Q: What does r2SCAN give for an O atom (bonded to 1 In, 1 Ga and 2 Zn; 2.94 Å from the defect) at interstitial H (charge +1; as a hydroxyl; nearest metals Zn at 2.4 Å, Zn at 2.4 Å, In at 2.6 Å, Ga at 2.7 Å and In at 2.9 Å) in non-crystalline In–Ga–Zn oxide with [In]:[Ga]:[Zn] = 5:1:6 (remark: not checked against measurements; a learned potential made the glass; without the cell's charged background, about 0.2 eV higher per unit of positive charge; with the core hole its sign may differ)?
A: The initial-state O 1s binding-energy shift (relative to its element's mean in the defect-free film) is 1.17 eV and the initial-state O 1s binding-energy shift (relative to the same atom without the defect) is 0.20 eV.

Task: estimate the r2SCAN result for an O atom (bonded to 2 In and 2 Ga; to 1 In and 2 Ga without the defect; 3.65 Å from the defect) at an O vacancy holding two H (charge +2; as one H on metal and a hydroxyl; the missing O was bonded to 2 In and 2 Zn; nearest metals In at 1.9 Å, Zn at 2.1 Å, Zn at 2.2 Å, In at 2.6 Å and Zn at 3.7 Å) in amorphous In-Ga-Zn oxide (In:Ga:Zn = 5:1:3) (remark: not checked against measurements; a learned potential made the glass; without the cell's charged background, about 0.2 eV higher per unit of positive charge; with the core hole its sign may differ).
Answer: initial-state O 1s binding-energy shift (relative to its element's mean in the defect-free film) 0.01 eV and initial-state O 1s binding-energy shift (relative to the same atom without the defect) 0.28 eV

Task: estimate the r2SCAN result for an O atom (bonded to 1 Ga and 2 Zn; 3.36 Å from the defect) at interstitial H (charge -1; as H on metal; nearest metals Zn at 1.7 Å, Ga at 1.7 Å, Zn at 2.7 Å, Zn at 3.0 Å and Zn at 3.1 Å) in amorphous Ga-Zn oxide (Ga:Zn = 1:2) (remark: not checked against measurements; a learned potential made the glass; usually not the lowest form at this charge; without the cell's charged background, about 0.2 eV higher per unit of positive charge; with the core hole its sign may differ).
Answer: initial-state O 1s binding-energy shift (relative to its element's mean in the defect-free film) -0.42 eV and initial-state O 1s binding-energy shift (relative to the same atom without the defect) 0.07 eV

Task: estimate the r2SCAN result for an O atom (bonded to 3 Ga; 3.35 Å from the defect) at an O vacancy with one H 3.4 Å away (charge +1; as H on metal; the missing O was bonded to 2 Ga and 1 Zn; the metals nearest to the vacant site are Ga at 1.7 Å, Ga at 2.0 Å, Zn at 2.1 Å, Ga at 3.3 Å and Zn at 3.4 Å) in amorphous ternary oxide containing gallium and zinc in a mole ratio of 2 to 1 (remark: not checked against measurements; a learned potential made the glass; without the cell's charged background, about 0.2 eV higher per unit of positive charge; with the core hole its sign may differ).
Answer: initial-state O 1s binding-energy shift (relative to its element's mean in the defect-free film) 0.28 eV and initial-state O 1s binding-energy shift (relative to the same atom without the defect) -0.09 eV